Computed values

| compound | system | method | remark | result |
|---|---|---|---|---|
| diamond(111), with one H on each top C atom | etch step F2(g) → 2 F (near the surface, with no covalent bond to it), with none of the surface's bonds parted, where those two aren't free atoms, but lie 2.0 Å apart as the molecule's anion (the first reaction of F2 near the C-C back bond of (*C)3CH), 0.88 nm² cell | rev-vdW-DF2//r2SCAN+rVV10 | not checked against measurements; a state is metallic, and so sensitive to the k-mesh; the gas has taken charge in one state, which semilocal DFT tends to put too low | reaction energy (from the separated reactants to the product) -1.09 eV |
| splitting of surface-bound SiBrI<sub>2</sub> into surface-bound SiBrI and one iodine adatom on the molybdenum/silicon-terminated (110) face of tetragonal MoSi<sub>2</sub> | - | rev-vdW-DF2 | not checked against measurements | reaction energy (each species adsorbed separately) -0.20 eV |
| reaction SiH<sub>2</sub>Cl<sub>2</sub>* → SiHCl<sub>2</sub>* + H* on Si-terminated CoSi<sub>2</sub>(111) precovered with 0.7 iPr-dad per nm² | 1.49 nm² cell, iPr-dad: 1,4-diisopropyl-1,4-diazabutadiene | rev-vdW-DF2 | not checked against measurements | reaction energy (each species adsorbed separately) -1.17 eV |
| Mo(N(CH<sub>3</sub>)<sub>2</sub>)4(NH<sub>2</sub>)(ads) → Mo(N(CH<sub>3</sub>)<sub>2</sub>)4(ads) + NH<sub>2</sub>(ads) on the Mo/N-terminated β-Mo<sub>2</sub>N(001) surface | - | r2SCAN+rVV10//rev-vdW-DF2 | this method puts whole depositions too far uphill; may include the slab's own magnetism | reaction energy (each species adsorbed separately) 0.20 eV |
| ring-opening step cyclo[CCHCHCHCH]* → CHCHCHCCH* on the Al-terminated NiAl(100) surface | - | RPBE//rev-vdW-DF2 | not checked against measurements | reaction energy (each species adsorbed separately) -0.27 eV |
| splitting of surface-bound H<sub>2</sub>O into surface-bound OH and H on the iridium (211) surface already carrying 1.6 cyclopentadienyl ligands per square nanometer | A = 1.82 nm² | RPBE//rev-vdW-DF2 | not checked against measurements | reaction energy (each species adsorbed separately) -0.65 eV |
| hydrogen-free silicon oxycarbide glass with 9 atomic percent carbon (simulated as Si<sub>42</sub>C<sub>10</sub>O<sub>64</sub>) | reaction Si-C + HCl → Si-Cl + H-C of one molecule with one Si-C bond, attack at Si with 2 O and 2 C nearest neighbors, breaking a typical 1.89 Å bond to C, which has 4 Si neighbors and bond angles of 84°, 103° and 112° with that bond | r2SCAN on r2SCAN+rVV10 geometries | the same calculation in r2SCAN+rVV10 missed its lab check on reaction energies; the glass is a bond-switching model; other bonds change too | reaction energy (from the free gas and the empty glass, negative if favourable) 2.22 eV |
| CH<sub>3</sub>CH<sub>2</sub>I(ads) → C<sub>2</sub>H<sub>5</sub>(ads) + I(ads) on acetylacetonate-covered Ru(0001) (2.5 ligands/nm²) | 1.59 nm² cell, acac: acetylacetonate | rev-vdW-DF2 | not checked against measurements | reaction energy (each species adsorbed separately) -0.76 eV |
| dissociation of adsorbed HCOOH into adsorbed COOH and H on N(CH<sub>3</sub>)<sub>2</sub>-precovered Mo(110) (4.5 N(CH<sub>3</sub>)<sub>2</sub> per nm²) | A = 1.12 nm² | rev-vdW-DF2 | not checked against measurements; the layer rearranges into a higher form than its reference, and a lower one may exist | reaction energy (each species adsorbed separately) -0.71 eV |
| β-Si<sub>3</sub>N<sub>4</sub>(0001) passivated by 6.0 NH<sub>2</sub> and 6.0 NH per nm² | etch step (*N)2(*NH)Si(NH2) + HF(g) → (*N)(*NH)SiF(NH2) + *NH (HF breaking the Si-N back bond (to *N)), cell area 1.50 nm² | r2SCAN+rVV10 | not checked against measurements | reaction energy (from the separated reactants to the product) -0.11 eV; reaction energy (from the separated reactants to the product, at the best site found) -0.41 eV |
| H-terminated Ge(111) except at the reaction site | reaction Cl* + H* → HCl(g) (recombinative desorption) at two neighbouring top atoms (Ge-Cl and Sn-H), surface supercell of 1.25 nm² | RPBE//r2SCAN+rVV10 | not checked against measurements | reaction energy (to the separated products) 1.21 eV |
| dissociation of adsorbed Hf(N(CH<sub>3</sub>)<sub>2</sub>)4(NH<sub>2</sub>) into adsorbed Hf(N(CH<sub>3</sub>)<sub>2</sub>)4 and adsorbed NH<sub>2</sub> on Hf/N-terminated HfN(100) | - | rev-vdW-DF2 | this method puts whole depositions too far uphill | reaction energy (each species adsorbed separately) 0.62 eV |
| reaction Al(iPr-amd)I* → Al(iPr-amd)* + I* on Al-terminated Ni2Al3(10-11) | iPr-amd: N,N'-diisopropylacetamidinate | optB88-vdW//rev-vdW-DF2 | this method puts whole depositions too far uphill | reaction energy (each species adsorbed separately) 0.02 eV |
| GeSe<sub>2</sub> (amorphous) | reaction Se-Se + HBr → Se-Br + H-Se of one molecule with one Se-Se bond, mean value for 3 representative bonds | rev-vdW-DF2 on r2SCAN+rVV10 geometries | the same calculation in r2SCAN+rVV10 missed its lab check on reaction energies; a learned potential made the glass; many such bonds gave no path; at some sites the attacked bond doesn't fully break; at some sites it includes a lasting rearrangement of the glass | reaction energy (from the free gas and the empty glass, negative if favourable) 0.12 eV |
| Zn<sub>2</sub>SiO<sub>4</sub> (amorphous) | reaction Zn-O + HF → Zn-F + H-O of one molecule with one Zn-O bond, mean value for 3 representative bonds | r2SCAN+rVV10 | this method missed its lab check on reaction energies; a learned potential made the glass; the search is unsure in glasses with a metal; many such bonds gave no path; at some sites the attacked bond doesn't fully break | reaction energy (from the free gas and the empty glass, negative if favourable) 0.40 eV |
| dissociation of SiHI* into SiI* and H* on the Si-terminated HfSi(210) surface (lattice parameters b < c < a) | - | RPBE//rev-vdW-DF2 | not checked against measurements | reaction energy (each species adsorbed separately) 0.24 eV |
| Al<sub>2</sub>SiO<sub>5</sub> (amorphous) | reaction Al-O + H2 → Al-H + H-O of one molecule with one Al-O bond, mean value for 3 representative bonds | r2SCAN on r2SCAN+rVV10 geometries | the same calculation in r2SCAN+rVV10 missed its lab check on reaction energies; a learned potential made the glass; the search is unsure in glasses with a metal; many such bonds gave no path; at some sites the attacked bond doesn't fully break | reaction energy (from the free gas and the empty glass, negative if favourable) 2.29 eV |
| amorphous SiOCN (hydrogen content 11 at.%, cell composition Si<sub>40</sub>O<sub>40</sub>N<sub>18</sub>C<sub>10</sub>H<sub>14</sub>) | reaction Si-O + HBr → Si-Br + H-O of one molecule with one Si-O bond, representative scissile bond of 1.64 Å, attacked Si center bearing 2 O and 2 C, departing O 2-fold coordinated by Si with a bond angle of 120° | rev-vdW-DF2 on r2SCAN+rVV10 geometries | the same calculation in r2SCAN+rVV10 missed its lab check on reaction energies; the glass is a bond-switching model | reaction energy (from the free gas and the empty glass, negative if favourable) 1.64 eV |
| reaction Si2H6* → 2 SiH3* on Rh(211) precovered with 1.7 hfac per nm² | 1.78 nm² cell, hfac: hexafluoroacetylacetonate | rev-vdW-DF2 | not checked against measurements; an adsorbed state may be short-lived; only a state on top of the layer, and a chemisorbed one may have been missed; it may split as it lands; the layer has a lower arrangement that the search missed; the search may have missed a lower arrangement of the layer | reaction energy (each species adsorbed separately) -4.65 eV |
| Ni(CO)* → Ni* + CO* on the Si-terminated NiSi<sub>2</sub>(111) surface with 10.4 Si nm⁻² preadsorbed | A = 1.15 nm² | RPBE//rev-vdW-DF2 | this method puts whole depositions too far uphill | reaction energy (each species adsorbed separately) 1.10 eV |
| hydroxylated wurtzite ZnO(0001), with 5.6 bridging OH per nm² | reaction OH* + H2O2 → OOH* + H2O (surface group's replacement), 1.08 nm² cell | r2SCAN+rVV10 | not checked against measurements; the polar slab has an unscreened field; the product isn't quite the equation's | reaction energy (from the separated reactants to the separated products) -0.68 eV; reaction energy (from the separated reactants to the adsorbed products, before desorption) -1.67 eV; desorption energy of the gaseous product 0.99 eV |
| Hf<sub>2</sub>Si<sub>2</sub>O<sub>5</sub>N<sub>2</sub> (amorphous) | reaction Si-O + H2 → Si-H + H-O of one molecule with one Si-O bond, mean value for 3 representative bonds | rev-vdW-DF2 on r2SCAN+rVV10 geometries | the same calculation in r2SCAN+rVV10 missed its lab check on reaction energies; a learned potential made the glass; the search is unsure in glasses with a metal; at some sites the attacked bond doesn't fully break | reaction energy (from the free gas and the empty glass, negative if favourable) 1.60 eV |
| Al(N(CH<sub>3</sub>)<sub>2</sub>)3Cl* → Al(N(CH<sub>3</sub>)<sub>2</sub>)3* + Cl* on the Al/Ru-terminated RuAl(110) surface | - | rev-vdW-DF2 | this method puts whole depositions too far uphill | reaction energy (each species adsorbed separately) -0.33 eV |
| otherwise clean Ge(001)-2×1 under −1.5% in-plane strain | reaction BH2* → BH* + H* (decomposition of an adsorbed fragment; the group's H moves to a surface Ge atom that is three or more bonds from its site, and its B atom bonds to a surface Ge atom that is two bonds from its site) at the two atoms of one dimer (Ge-BH2 and Ge-H), surface supercell of 2.48 nm² | RPBE//r2SCAN+rVV10 | not checked against measurements; a state with two lone dangling bonds may have a lower, spin-polarized form; the surface rearranged as it relaxed | reaction energy 0.76 eV |